DFT results

- AlGa3Sb4 [P-43m]: SCAN (remark: doubtful: it includes the strain energy of another functional's geometry) E_mix (ref. GaSb and AlSb, both F-43m) 2.777 meV/atom
- AlGaSb2 [P-4m2]: SCAN (remark: doubtful: it includes the strain energy of another functional's geometry) E_mix (ref. GaSb and AlSb, both F-43m) 4.196 meV/atom